{"compound": "HfRhPdZn", "space_group": "I-4m2, no. 119", "method": "rSCAN", "remark": "doubtful: it includes the strain energy of another functional's geometry", "ΔEf [eV/atom]": -0.80}